compound & case & functional & near-Fermi-level density of states (DOS, window half-width ≈ 0.4 eV) [states/eV per atom] \\
\hline
hcp osmium & neutral Os vacancy (V_{Os}), under +1.5% of biaxial strain in the (0001) plane, 36-atom cell & DFT-PBEsol & 0.649 \\